Computed values

Within HSE, Nb on Zr's site next to a vacancy of O in monoclinic ZrO2 (space group P21/c) (charge -1, spin 1, on the O site with 4 Zr at a mean 2.21 Å, about C1 symmetry, nucleus: Nb with 6 O at 2.12 to 2.27 Å, part of the defect and with the most spin) (remark: transition-metal guests' couplings missed their lab check; the orbital term is left out, and may be large) is found to have an axial part (A∥ − A_iso)/2 of the niobium-93 hyperfine tensor of 23.9 MHz.